[PBEsol ΔSCF on r2SCAN+rVV10 geometries] bare Ir(111), surface Ir atom (bonded to 9 Ir, and to W of the adsorbate; level with the adsorbate-free surface's top heavy atom) beside intact adsorbed WCl5, coverage 0.98 per nm² (remark: its lab check passed, but had no case like this): Ir 4f7/2 core-level binding energy (CLBE, Fermi-level reference, aligned to one measured peak) = 60.61 eV, Ir 4f7/2 core-level shift with respect to the substrate line = -0.19 eV